Simulation summary

compound, system, method, remark, result
gas-phase ligand-exchange reaction Co(CH₂CHCH₂)(CO)₃ + SiCl₄ → CoCl(CO)₃ + SiCl₃CH₂CHCH₂, -, ωB97X-D3(BJ), -, length of the reacting Co–C bond in the first reactant 1.99 Å; first-reactant Mayer bond order for the Co–C bond that undergoes reaction 1.93; net charge on the Co atom in reactant 1 by Hirshfeld partitioning -0.02 e; reacting Si-Cl bond distance in reactant 2 2.02 Å; MBO of the reacting Si–Cl bond in reactant 2 1.25; Hirshfeld charge on Si in the second reactant 0.34 e
the gas-phase ligand exchange Co(CH2CHCH2)(CO)3 + TiCl4 → CoCl(CO)3 + Ti(CH2CHCH2)Cl3, -, ωB97X-D3(BJ), -, length of the reacting Co–C bond in the first reactant 1.99 Å; first-reactant Mayer bond order for the Co–C bond that undergoes reaction 1.93; net charge on the Co atom in reactant 1 by Hirshfeld partitioning -0.02 e; reacting Ti-Cl bond distance in reactant 2 2.16 Å; MBO of the reacting Ti–Cl bond in reactant 2 1.20; Hirshfeld charge on Ti in the second reactant 0.42 e
transition state of the gas-phase reaction CoCp(CO)2 + Si(OH)(OSiH3)3 → Co(OH)(CO)2 + Si(OSiH3)3(cyclo[CHCHCHCHCH]), triplet path; second reactant: a molecular model of a lone silanol; surface modeled: silica, ωB97X-D3(BJ), "another of the model's groups binds in the highest saddle, which may lie too low", length of the Co-C bond being cleaved 2.31 Å; bond order (Mayer) of the Co–C bond undergoing cleavage 0.56; length of the Si-O bond being cleaved 1.71 Å; bond order (Mayer) of the Si–O bond undergoing cleavage 1.00; interatomic distance R(Co-O) of the incipient bond 2.18 Å; Co–O Mayer bond order (forming bond) 0.24